{"compound": "BaSr3La4N4Se4", "space_group": "P1", "method": "r²SCAN", "mean distance from Sr to its nearest neighbour [Å]": 2.713}
{"compound": "Mg5OSn2Sr", "space_group": "Cm", "method": "PBEsol", "mean distance from Sr to its nearest neighbour [Å]": 2.561, "mean distance from Mg to its nearest neighbour [Å]": 2.165}